First-principles data

An O atom (neighbours Ga at 1.85 Å (which has 4 O), Zn at 2.05 Å (5 O), Zn at 2.12 Å (5 O), In at 2.19 Å (5 O); 3.77 Å from the defect) at interstitial H (charge -1; as H on metal; nearest metals Zn at 1.6 Å, In at 1.9 Å, Zn at 2.6 Å, Ga at 3.0 Å and In at 3.3 Å) in amorphous InGaZnO4 was studied in LAK ΔSCF on r2SCAN geometries (remark: not checked against measurements; a learned potential made the glass; usually not the lowest form at this charge; without the cell's charged background, about 0.2 eV higher per unit of positive charge), where its ΔE_B(O 1s) with respect to the pristine-film O average equals -0.08 eV.